First-principles data

EuPd₂P₂ (space group No. 139) by r2SCAN → magnetic moment 0.0 μB/atom
zinc-blende InAs (space group F-43m), interstitial Cu by r2SCAN+rVV10 with HSE06 band edges → (+/0) charge transition level above the VBM 0.42 eV, (+/0) charge transition level below the CBM 0.00 eV
caesium potassium antimonide (space group No. 225), oxygen incorporated on the antimony sublattice (O_Sb) by HSE06 → (+/0) charge transition level above the VBM 0.96 eV, (+/0) charge transition level below the CBM 0.81 eV
SrTiO3 (space group P4mm), Sr and Ti on each other's sites, charge: 0 by r2SCAN (remark: ends as another defect, in which an exchanged atom lies far from the site that it was given) → swap energy ΔE_swap for two nearby atoms 6.16 eV
Bi2SnS4 (space group R-3m) by r2SCAN+rVV10 → area-normalized exfoliation energy 17.6 meV/Å², layer exfoliation energy (ΔE_exf) 35 meV/atom, IE (monolayer) 6.14 eV
caesium hexafluoroantimonate (space group No. 148), fluorine self-interstitial (Fᵢ) by HSE06 → (+/0) charge transition level above the VBM 1.32 eV, (+/0) charge transition level below the CBM 6.53 eV, (0/-) charge transition level above the VBM 3.30 eV, (0/-) charge transition level below the CBM 4.55 eV
Cu2Al2SeS3 (space group C2), (110) surface, ending in Se over Al, from the bulk band edges by HSE06 → ionisation energy 6.2 eV
YAlO3 (space group Pnma), interstitial O by r2SCAN with HSE06 band edges (remark: further charges may be stable) → (+/0) charge transition level above the VBM 1.12 eV, (+/0) charge transition level below the CBM 6.24 eV, (0/2-) charge transition level above the VBM 3.88 eV, (0/2-) charge transition level below the CBM 3.48 eV
alpha-quartz silicon(IV) oxide, defect pair of aluminum incorporated on the silicon sublattice and nitrogen incorporated on the oxygen sublattice (Al_Si–N_O) by HSE06 → binding energy of the complex (energy released on pairing) for Al_Si× + N_O• -> (Al_Si–N_O)• 1.79 eV, binding energy of the complex (energy released on pairing) for Al_Si× + N_O× -> (Al_Si–N_O)× 1.60 eV, binding energy of the complex (energy released on pairing) for Al_Si′ + N_O× -> (Al_Si–N_O)′ -0.18 eV, binding energy of the complex (energy released on pairing) for Al_Si′ + N_O′ -> (Al_Si–N_O)′′ -2.04 eV
(001) BT4 surface (space group No. 59), outermost layer 2 O, subsurface O by r2SCAN → occupied surface-state energy relative to the VBM 0.12 eV, mean tensile surface stress (τ11 + τ22)/2 2.4 N/m
HfZrO4 (space group Cmmm), Ti on Zr's site, in the growth that favours it most by r2SCAN with HSE06 band edges → formation energy E_f of the defect with charge +2 for a Fermi level at the top of the valence band -0.30 eV, formation energy E_f of the defect with charge +1 for a Fermi level at the top of the valence band -0.28 eV, formation energy E_f of the defect with charge 0 for a Fermi level at the top of the valence band 0.32 eV, formation energy E_f of the defect with charge -1 for a Fermi level at the top of the valence band 4.16 eV, formation energy E_f of the defect with charge -2 for a Fermi level at the top of the valence band 9.06 eV
CuAl(Te₁₋ₓSeₓ)₂ (x = 0.896) (space group No. 122), configurationally random alloy by HSE06 → calculated VBM–CBM gap 2.2 eV